HISS run on O vacancy near the interface of nitrided SiO2 on 4H-SiC(11-20), layer: amorphous SiO2, distance from interface 1: 2.0 Å, bonded atoms: 2 Si (remark: one site in one model; the same calculation in HSE06 missed its lab check) finished: ε(+2/0) − E_VBM, 4H-SiC = 0.16 eV